First-principles data

Q: What does optB88-vdW give for a sheet of WMoS4 (space group Pmma) (1 layer)?
A: The cleavage energy is 0.4 J/m2.

Task: estimate the PBE result for CV2 (space group P-3m1).
Answer: density of states within about 0.2 eV of the Fermi level 0.538 states/eV per atom and mean Fermi velocity 2.216 10⁵ m/s